{"compound": "monoclinic UCrO₄(001)", "space_group": "P2₁/c, no. 14", "system": "film thickness 8.0 Å", "method": "DFT-r2SCAN", "remark": "doubtful", "ionisation energy [eV]": 4.08}
{"compound": "SrAg2GeS4", "space_group": "I222", "system": "(001) surface, 7.6 Å film", "method": "DFT-r2SCAN", "ionisation energy [eV]": 5.58}